DFT results

compound & symmetry & theory & calculated bandgap [eV] \\
\hline
rhombohedral CuGePS & R3m, #160 & HSE06+D3 & 0.7 \\